Computed values

According to DFT-r2SCAN, KAgIrF7 (C2/c) has an energy gain of noncollinear order over the lowest collinear state of 0.0 meV per magnetic atom, an energy lowering due to spin noncollinearity with the structure frozen of 0.0 meV per magnetic atom, a noncoplanar stabilization energy relative to the most stable coplanar or collinear spin configuration of 0.0 meV per magnetic atom, an energy lowering from the trial's own spin structure to the most stable one found, whether collinear or non-collinear of 0.0 meV per magnetic atom, a resultant moment per magnetic site with spin orientations relaxed of 0.00 Bohr magnetons and a magnetisation with non-collinear order allowed of 0.00 T.